Within DFT-r2SCAN, V₇Fe₆ [R-3m, #166] is found to have an average QTAIM charge of V of 0.64 e and an average QTAIM charge of Fe of -0.75 e.

La₅Sn₃Se [P6₃/mcm, #193] was studied in DFT-r2SCAN, where its La–Se nearest-neighbor distance equals 3.02 Å and its La–Sn nearest-neighbor distance equals 3.34 Å.

Within DFT-r2SCAN, CsNa₂Ca₂F₇ [I4/mmm, #139] is found to have an average QTAIM charge of Cs of 0.91 e, an average QTAIM charge of Na of 0.90 e, an average QTAIM charge of Ca of 1.66 e and an average QTAIM charge of F of -0.86 e.

Within DFT-r2SCAN, Ti₄GeSi₃ [P2₁/m, #11] is found to have a compression modulus of 150 GPa.

MgIn₂IrO₆ [R3, #146] was studied in DFT-r2SCAN, where its rate of change of the band gap with pressure equals -7.9 meV/GPa, its calculated band gap volume deformation potential equals 1.28 eV, its calculated logarithmic volume derivative of the minimum direct bandgap equals 1.01 eV, its volume dependence of the magnetic moment, ∂ln m/∂ln V equals 0.18 and its bulk modulus under hydrostatic loading equals 162 GPa.

Within r2SCAN+rVV10, C₉H₉N₅O [P-1, #2] is found to have an average QTAIM charge of C of 0.39 e, an average QTAIM charge of H of 0.25 e, an average QTAIM charge of O of -1.25 e and an average QTAIM charge of N of -0.90 e.

TiRhIrIn [I-4m2, #119] was studied in DFT-r2SCAN, where its imaginary part of the dielectric constant due to interband transitions at 0.5 eV equals 5.3, its imaginary part of the dielectric constant due to interband transitions at 0.75 eV equals 12, its imaginary part of the dielectric constant due to interband transitions at 1 eV equals 16, its imaginary part of the dielectric constant due to interband transitions at 1.25 eV equals 15, its imaginary part of the dielectric constant due to interband transitions at 1.5 eV equals 18 and its imaginary part of the dielectric constant due to interband transitions at 2 eV equals 28.

beta-BaZn₂As₂ [I4/mmm, #139] was studied in DFT-r2SCAN, where its CIE 1976 lightness equals 70, its CIE 1976 a* coordinate equals -1, its b* (CIELAB color) equals -5 and its chroma (C*ab) equals 5.

Within r2SCAN+rVV10, Li₂Mg[B₆O₇(OH)₆]₂·2H₂O [P-1, #2] is found to have an elastic tensor component C11 of 83.1 GPa, an elastic tensor component C12 of 31.5 GPa, an elastic tensor component C13 of 27.9 GPa, an elastic tensor component C22 of 70.3 GPa, an elastic tensor component C23 of 17.1 GPa and an elastic tensor component C33 of 50.1 GPa.

Within DFT-r2SCAN, NiRuP [P4/nmm] is found to have a 3d-projected local density of states at the Fermi level per eV per nickel atom of 0.38, a 4d-projected local density of states at the Fermi level per eV per ruthenium atom of 0.61 and a 3p-projected local density of states at the Fermi level per eV per phosphorus atom of 0.11.

Within DFT-r2SCAN, Bi₂ScGaO₆ [P2₁/c, #14] is found to have a V/N of 12.3 Å3/atom.

Y₆AsP₂Se₃ [C2/m, #12] was studied in DFT-r2SCAN, where its average atomic basin volume of yttrium from Bader analysis equals 15.6 Å^3, its average atomic basin volume of arsenic from Bader analysis equals 32.5 Å^3, its average atomic basin volume of phosphorus from Bader analysis equals 30.9 Å^3 and its average atomic basin volume of selenium from Bader analysis equals 32.4 Å^3.